Relaxed structures from a DFT study of P on C's site at the C core of the 90° Shockley partial in SiC (F-43m)

They can include metastable forms and reference structures, such as a clean host or a free molecule. Learned potentials proposed many of the starting structures, and made any amorphous part.

The defect in the dipole's cell (C287PSi288, charge +1), relaxed in r2SCAN:
576
Lattice="15.0888 -15.1411 0.0158 16.9147 15.1411 -0.0209 0 0 12.3218" pbc="T T T"
Si 17.463 -12.283 0.012
C 12.065 -10.391 0.011
Si 13.848 -9.762 0.01
C 8.444 -7.877 0.018
C 13.827 -7.873 0.007
Si 15.611 -7.248 0.005
C 15.644 -5.36 0.004
C 20.916 -5.391 0.004
Si 22.683 -4.806 0.019
Si 6.601 -4.692 0.012
C 22.723 -2.923 0.021
C 6.524 -2.802 0.007
Si 2.877 -2.195 0.013
Si 14.031 -2.196 0.001
C 2.617 -0.308 0.034
C 14.292 -0.313 0.002
Si 0.818 0.324 0.006
Si 6.052 0.361 0.017
C 16.279 2.21 -0.004
Si 18.079 2.842 -0.007
Si 12.824 2.896 -0.002
Si 29.07 2.87 -0.009
C 18.155 4.733 0
C 23.552 4.684 0.027
C 12.868 4.762 0.004
Si 25.352 5.341 0.005
Si 14.631 5.372 0.001
Si 19.95 5.355 0.004
C 9.339 7.236 -0.005
C 14.638 7.251 0.005
C 19.967 7.253 0.003
Si 11.103 7.839 0.015
Si 16.402 7.885 0
Si 21.756 7.89 0.007
C 11.081 9.705 0.041
C 16.364 9.775 -0.003
C 21.731 9.79 -0.003
Si 12.836 10.32 -0.007
Si 18.13 10.408 -0.006
C 18.03 12.299 -0.013
Si 24.476 -2.369 0.147
Si 10.913 0.5 0.137
Si 23.542 2.762 0.058
C 24.837 -0.516 0.495
Si 8.814 0.504 1.165
P 26.477 -0.439 1.33
C 9.409 -2.73 1.448
C 20.03 -10.37 1.53
Si 16.512 -9.767 1.548
C 11.131 -7.877 1.548
C 16.492 -7.882 1.545
C 21.771 -7.889 1.536
Si 18.261 -7.252 1.543
Si 23.54 -7.31 1.548
Si 12.933 -7.245 1.548
C 18.288 -5.371 1.542
C 7.55 -5.294 1.548
C 12.966 -5.347 1.547
Si 20.059 -4.76 1.544
Si 9.367 -4.656 1.509
Si 14.771 -4.726 1.545
C 20.135 -2.875 1.539
C 14.876 -2.834 1.546
Si 16.691 -2.204 1.538
Si 11.337 -2.149 1.526
C 22.112 -0.386 1.497
C 16.931 -0.318 1.524
Si 18.752 0.31 1.496
Si 30.182 0.328 1.512
C 3.261 2.228 1.534
C 13.648 2.219 1.539
C 18.961 2.198 1.527
C 8.449 2.318 1.465
Si 15.425 2.848 1.539
Si 20.793 2.804 1.532
Si 4.984 2.902 1.517
Si 10.2 2.944 1.524
C 15.497 4.735 1.541
C 20.848 4.709 1.542
C 26.25 4.671 1.542
C 10.22 4.792 1.537
Si 6.696 5.396 1.507
Si 11.99 5.374 1.543
Si 17.275 5.367 1.54
C 17.291 7.259 1.541
C 22.668 7.253 1.549
Si 13.75 7.86 1.547
Si 19.072 7.891 1.541
C 13.716 9.74 1.55
C 19.041 9.787 1.537
Si 15.465 10.391 1.538
Si 20.822 10.432 1.536
C 15.369 12.285 1.527
Si 17.113 12.932 1.526
C 16.886 14.825 1.521
C 13.054 -12.921 1.55
Si 14.825 -12.286 1.553
C 14.742 -10.399 1.55
Si 11.139 -9.787 1.554
Si 7.544 -7.225 1.56
C 23.529 -5.463 1.555
Si 25.275 -4.875 1.62
C 3.825 -2.812 1.557
Si 26.993 -2.533 1.577
Si 21.901 -2.282 1.554
Si 5.611 -2.143 1.569
C 5.337 -0.257 1.614
C 11.756 -0.298 1.588
Si 3.484 0.344 1.565
Si 13.498 0.328 1.557
Si 26.284 2.743 1.559
Si 22.654 5.332 1.566
C 11.989 7.239 1.555
C 25.238 -3.027 1.699
C 24.387 2.099 1.651
Si 23.828 0.245 1.863
C 9.092 -0.276 2.892
Si 8.601 -2.102 3.021
C 29.302 -0.329 3.031
Si 21.308 0.266 3.029
Si 7.579 2.945 3.014
C 7.58 4.799 3.042
C 15.717 -12.923 3.092
Si 17.47 -12.284 3.094
C 12.062 -10.398 3.093
C 17.397 -10.401 3.088
Si 13.846 -9.766 3.09
Si 19.152 -9.761 3.081
C 8.443 -7.879 3.097
C 13.827 -7.877 3.087
C 19.131 -7.889 3.082
Si 15.611 -7.25 3.085
Si 20.893 -7.278 3.079
Si 10.237 -7.222 3.086
C 15.645 -5.363 3.084
C 20.899 -5.42 3.083
C 10.256 -5.298 3.071
Si 22.663 -4.854 3.09
Si 12.08 -4.699 3.087
Si 17.428 -4.735 3.082
Si 6.652 -4.634 3.094
C 22.669 -3.025 3.085
C 27.866 -2.942 3.135
C 12.163 -2.802 3.095
C 17.528 -2.848 3.08
C 6.646 -2.668 3.092
Si 2.869 -2.197 3.09
Si 14.021 -2.189 3.089
Si 19.314 -2.227 3.078
C 2.625 -0.306 3.088
C 14.294 -0.307 3.11
C 19.527 -0.338 3.061
Si 0.829 0.327 3.073
Si 10.864 0.347 3.09
Si 16.1 0.323 3.084
C 11.015 2.236 3.059
C 16.285 2.211 3.076
C 21.659 2.154 3.095
C 27.271 2.219 3.101
C 5.823 2.351 3.068
Si 18.085 2.841 3.072
Si 12.79 2.852 3.075
Si 29.062 2.86 3.073
C 12.847 4.733 3.082
C 18.16 4.735 3.077
C 23.549 4.682 3.127
Si 25.353 5.337 3.09
Si 9.343 5.393 3.073
Si 14.62 5.357 3.082
Si 19.956 5.359 3.081
C 9.337 7.247 3.081
C 14.631 7.24 3.086
C 19.978 7.265 3.08
Si 11.106 7.834 3.102
Si 16.398 7.879 3.081
Si 21.771 7.907 3.085
C 11.09 9.691 3.127
C 16.36 9.77 3.078
C 21.763 9.83 3.076
Si 12.838 10.318 3.112
Si 18.126 10.406 3.075
C 18.025 12.297 3.066
Si 14.475 12.908 3.067
Si 27.519 0.372 3.171
Si 6.016 0.501 3.216
Si 23.534 2.761 3.186
Si 24.346 -2.357 3.266
C 23.843 -0.511 3.716
Si 8.107 0.51 4.25
C 22.299 -0.506 4.401
C 8.439 2.32 4.549
C 13.049 -12.93 4.631
Si 14.821 -12.292 4.634
C 14.739 -10.403 4.631
C 20.031 -10.364 4.63
Si 11.154 -9.765 4.635
Si 16.509 -9.77 4.629
C 11.141 -7.864 4.625
C 16.49 -7.885 4.626
C 21.778 -7.881 4.62
Si 18.26 -7.254 4.622
Si 23.547 -7.288 4.636
Si 7.543 -7.226 4.638
Si 12.938 -7.24 4.626
C 18.285 -5.376 4.623
C 23.544 -5.43 4.642
C 7.549 -5.298 4.633
C 12.971 -5.347 4.622
Si 20.057 -4.769 4.622
Si 9.364 -4.658 4.624
Si 14.774 -4.726 4.623
C 20.131 -2.895 4.619
C 3.807 -2.831 4.624
C 14.882 -2.839 4.623
C 9.402 -2.732 4.619
Si 21.9 -2.333 4.61
Si 26.964 -2.281 4.649
Si 16.692 -2.204 4.62
Si 5.576 -2.144 4.629
C 26.747 -0.38 4.608
C 16.931 -0.319 4.621
Si 3.422 0.336 4.647
Si 13.434 0.34 4.646
Si 18.728 0.315 4.605
Si 30.184 0.319 4.598
C 3.256 2.229 4.623
C 13.636 2.221 4.62
C 18.948 2.205 4.615
Si 15.423 2.845 4.616
Si 20.773 2.822 4.62
Si 4.981 2.909 4.62
Si 10.195 2.899 4.597
C 15.495 4.733 4.621
C 20.84 4.721 4.625
C 26.28 4.729 4.63
C 10.216 4.765 4.608
Si 22.646 5.344 4.648
Si 6.7 5.398 4.593
Si 11.984 5.364 4.625
Si 17.275 5.364 4.618
C 11.988 7.231 4.638
C 17.29 7.255 4.62
C 22.665 7.261 4.629
Si 13.752 7.853 4.632
Si 19.071 7.886 4.62
C 13.724 9.726 4.639
C 19.037 9.78 4.614
Si 15.468 10.39 4.621
Si 20.816 10.422 4.614
C 15.373 12.286 4.609
Si 17.117 12.93 4.607
C 16.901 14.825 4.591
Si 25.3 -4.832 4.682
C 25.279 -2.972 4.734
Si 11.294 -2.151 4.651
C 5.164 -0.282 4.682
C 11.574 -0.268 4.694
C 24.565 2.148 4.74
Si 26.339 2.838 4.662
Si 24.984 0.267 4.955
C 7.826 -0.283 5.96
Si 21.502 0.261 6.044
Si 8.32 -2.136 6.093
C 19.627 -0.338 6.099
C 29.368 -0.336 6.138
Si 27.575 0.271 6.127
C 21.69 2.159 6.134
C 5.875 2.256 6.144
Si 7.589 2.933 6.101
C 7.58 4.789 6.127
Si 9.345 5.384 6.146
C 18.033 12.298 6.149
C 15.714 -12.924 6.175
Si 17.465 -12.282 6.175
C 12.057 -10.407 6.174
C 17.397 -10.396 6.169
Si 13.841 -9.771 6.173
Si 19.151 -9.742 6.163
C 8.442 -7.872 6.18
C 13.824 -7.878 6.168
C 19.138 -7.869 6.163
Si 15.61 -7.251 6.167
Si 20.906 -7.257 6.161
Si 10.241 -7.231 6.166
C 15.644 -5.361 6.165
C 20.927 -5.382 6.165
C 10.271 -5.323 6.152
Si 22.698 -4.791 6.181
Si 6.601 -4.691 6.172
Si 12.089 -4.71 6.162
Si 17.43 -4.734 6.163
C 22.751 -2.903 6.181
C 27.85 -2.92 6.177
C 6.524 -2.801 6.167
C 12.193 -2.821 6.161
C 17.535 -2.845 6.16
Si 2.879 -2.195 6.174
Si 14.03 -2.195 6.162
Si 19.331 -2.222 6.15
C 2.621 -0.308 6.196
C 14.29 -0.313 6.163
Si 0.823 0.325 6.172
Si 16.087 0.323 6.152
Si 6.053 0.362 6.177
C 16.278 2.211 6.158
C 27.272 2.166 6.179
C 11.072 2.346 6.152
Si 18.078 2.843 6.154
Si 23.54 2.763 6.224
Si 29.051 2.841 6.163
Si 12.824 2.896 6.16
C 18.154 4.733 6.16
C 23.549 4.687 6.188
C 12.869 4.762 6.165
Si 25.348 5.346 6.17
Si 14.632 5.372 6.164
Si 19.949 5.356 6.164
C 9.341 7.24 6.156
C 14.64 7.249 6.17
C 19.967 7.254 6.163
Si 11.105 7.846 6.179
Si 16.403 7.884 6.162
Si 21.756 7.89 6.167
C 11.083 9.713 6.205
C 16.366 9.773 6.16
C 21.731 9.791 6.157
Si 12.83 10.347 6.172
Si 18.131 10.408 6.156
Si 14.476 12.906 6.152
Si 24.518 -2.326 6.329
Si 10.913 0.501 6.298
C 25.049 -0.501 6.764
Si 8.814 0.505 7.326
C 26.58 -0.496 7.489
C 9.409 -2.729 7.609
C 22.159 -0.383 7.64
C 8.449 2.319 7.626
C 13.058 -12.931 7.712
Si 14.822 -12.29 7.714
C 14.741 -10.402 7.711
C 20.033 -10.367 7.691
Si 11.132 -9.794 7.715
Si 16.51 -9.768 7.709
C 11.13 -7.88 7.709
C 16.492 -7.883 7.706
C 21.776 -7.883 7.697
Si 18.262 -7.25 7.704
Si 23.546 -7.298 7.709
Si 7.543 -7.221 7.721
Si 12.931 -7.248 7.709
C 18.291 -5.369 7.703
C 23.542 -5.449 7.717
C 7.549 -5.292 7.709
C 12.965 -5.349 7.708
Si 20.064 -4.756 7.704
Si 9.367 -4.655 7.67
Si 14.771 -4.727 7.706
C 20.145 -2.871 7.697
C 3.826 -2.813 7.717
C 14.876 -2.835 7.707
Si 21.916 -2.275 7.708
Si 26.963 -2.334 7.721
Si 16.692 -2.204 7.698
Si 5.612 -2.143 7.73
Si 11.336 -2.149 7.687
C 11.755 -0.298 7.749
C 16.933 -0.318 7.685
Si 3.489 0.344 7.725
Si 13.498 0.329 7.719
Si 18.755 0.311 7.657
Si 30.186 0.316 7.679
C 3.264 2.229 7.696
C 13.648 2.219 7.701
C 18.96 2.199 7.687
Si 26.266 2.741 7.715
Si 15.425 2.848 7.7
Si 20.792 2.806 7.692
Si 4.986 2.904 7.678
Si 10.201 2.945 7.684
C 15.498 4.733 7.703
C 20.847 4.71 7.702
C 26.243 4.676 7.702
C 10.221 4.794 7.698
Si 22.651 5.335 7.726
Si 6.699 5.4 7.668
Si 11.99 5.377 7.704
Si 17.276 5.366 7.701
C 11.99 7.242 7.716
C 17.293 7.258 7.702
C 22.667 7.256 7.71
Si 13.75 7.867 7.709
Si 19.073 7.89 7.702
C 13.717 9.747 7.712
C 19.043 9.787 7.698
Si 15.466 10.392 7.7
Si 20.823 10.432 7.697
C 15.374 12.28 7.69
Si 17.115 12.93 7.688
C 16.894 14.822 7.683
Si 25.29 -4.845 7.783
C 5.34 -0.256 7.774
C 24.381 2.111 7.812
C 25.262 -2.999 7.87
Si 23.903 0.236 8.013
C 9.091 -0.276 9.053
Si 27.397 0.271 9.102
C 17.397 -10.401 9.248
Si 13.838 -9.776 9.249
Si 19.152 -9.761 9.241
C 13.824 -7.883 9.247
C 19.132 -7.888 9.243
Si 15.609 -7.253 9.245
Si 20.894 -7.277 9.24
Si 10.236 -7.222 9.245
C 15.644 -5.364 9.244
C 20.901 -5.419 9.244
C 10.256 -5.297 9.232
Si 22.665 -4.852 9.249
Si 12.08 -4.699 9.247
Si 17.429 -4.735 9.242
C 22.671 -3.024 9.244
C 17.531 -2.848 9.238
Si 14.021 -2.189 9.25
Si 19.318 -2.225 9.234
Si 8.601 -2.101 9.182
C 2.631 -0.307 9.248
C 19.541 -0.336 9.214
C 29.28 -0.333 9.174
Si 0.838 0.326 9.23
Si 16.1 0.323 9.244
Si 21.332 0.267 9.173
C 11.015 2.237 9.219
C 16.286 2.211 9.238
C 27.245 2.17 9.223
C 5.824 2.351 9.23
Si 18.086 2.841 9.233
Si 29.038 2.829 9.221
Si 7.58 2.946 9.175
Si 12.79 2.852 9.235
C 12.848 4.733 9.243
C 18.16 4.735 9.239
C 7.581 4.8 9.202
Si 25.349 5.343 9.245
Si 9.343 5.396 9.233
Si 14.62 5.357 9.241
Si 19.956 5.359 9.243
C 14.632 7.239 9.244
C 9.339 7.25 9.241
C 19.978 7.265 9.241
Si 16.399 7.879 9.242
Si 21.771 7.908 9.246
C 16.363 9.768 9.238
C 21.763 9.831 9.238
Si 18.128 10.405 9.235
C 18.029 12.295 9.227
Si 14.468 12.916 9.219
C 15.72 -12.924 9.251
Si 17.471 -12.284 9.254
C 12.052 -10.416 9.251
C 8.441 -7.875 9.257
Si 6.652 -4.633 9.256
C 27.848 -2.904 9.268
C 12.163 -2.802 9.256
C 6.646 -2.667 9.254
Si 2.872 -2.198 9.251
C 14.294 -0.307 9.271
Si 10.864 0.347 9.251
C 21.658 2.156 9.254
Si 23.526 2.767 9.336
C 23.545 4.687 9.287
Si 11.107 7.841 9.261
C 11.091 9.697 9.288
Si 12.828 10.351 9.255
Si 24.348 -2.352 9.413
Si 6.016 0.501 9.377
C 23.832 -0.516 9.85
Si 8.107 0.51 10.412
C 22.298 -0.509 10.557
C 26.717 -0.37 10.684
Si 30.191 0.315 10.715
C 8.439 2.32 10.71
C 16.906 14.824 10.741
C 13.046 -12.932 10.783
Si 14.82 -12.293 10.788
C 14.738 -10.404 10.79
C 20.03 -10.365 10.791
Si 11.153 -9.766 10.789
Si 16.508 -9.771 10.788
C 11.141 -7.864 10.784
C 16.489 -7.886 10.786
C 21.777 -7.883 10.781
Si 18.258 -7.256 10.782
Si 23.545 -7.29 10.796
Si 7.543 -7.226 10.799
Si 12.937 -7.241 10.786
C 18.283 -5.377 10.783
C 23.541 -5.433 10.803
C 7.549 -5.298 10.795
C 12.971 -5.347 10.782
Si 20.054 -4.771 10.781
Si 25.297 -4.835 10.838
Si 9.364 -4.658 10.784
Si 14.774 -4.727 10.783
C 20.127 -2.896 10.778
C 3.808 -2.831 10.786
C 14.883 -2.839 10.783
C 9.402 -2.732 10.78
Si 21.895 -2.337 10.764
Si 26.955 -2.278 10.792
Si 11.294 -2.151 10.811
Si 16.693 -2.204 10.779
Si 5.577 -2.144 10.79
C 5.164 -0.283 10.844
C 16.934 -0.319 10.779
Si 3.423 0.336 10.809
Si 13.434 0.34 10.807
Si 18.733 0.314 10.759
C 3.255 2.229 10.784
C 13.636 2.221 10.78
C 18.949 2.204 10.776
Si 15.423 2.845 10.777
Si 20.773 2.82 10.779
Si 26.337 2.838 10.782
Si 4.981 2.909 10.781
Si 10.195 2.899 10.758
C 15.495 4.732 10.781
C 20.841 4.72 10.787
C 26.279 4.729 10.779
C 10.216 4.764 10.768
Si 22.646 5.345 10.808
Si 6.699 5.397 10.753
Si 11.984 5.364 10.785
Si 17.275 5.363 10.78
C 11.988 7.231 10.796
C 17.291 7.255 10.781
C 22.665 7.261 10.792
Si 13.751 7.854 10.784
Si 19.071 7.886 10.782
C 13.723 9.729 10.781
C 19.038 9.78 10.776
Si 15.467 10.391 10.776
Si 20.816 10.422 10.776
C 15.373 12.285 10.763
Si 17.118 12.929 10.763
C 25.27 -2.974 10.893
C 11.574 -0.268 10.854
C 24.559 2.152 10.892
Si 24.949 0.276 11.053
C 7.825 -0.284 12.122
Si 27.676 0.377 12.068
Si 21.493 0.258 12.204
C 15.711 -12.925 12.333
C 17.396 -10.397 12.329
Si 19.149 -9.745 12.323
C 19.134 -7.873 12.324
Si 20.901 -7.263 12.321
Si 10.242 -7.232 12.326
C 10.271 -5.323 12.312
Si 12.09 -4.71 12.323
Si 17.429 -4.734 12.323
C 27.859 -2.947 12.316
C 12.193 -2.821 12.321
C 17.533 -2.845 12.32
Si 19.327 -2.224 12.31
Si 8.32 -2.136 12.254
C 19.623 -0.34 12.258
C 29.391 -0.333 12.271
Si 16.089 0.322 12.311
C 21.692 2.155 12.296
C 27.291 2.214 12.303
C 5.874 2.255 12.306
C 11.072 2.345 12.313
Si 7.589 2.931 12.262
C 7.578 4.787 12.288
Si 9.344 5.38 12.307
Si 14.479 12.902 12.301
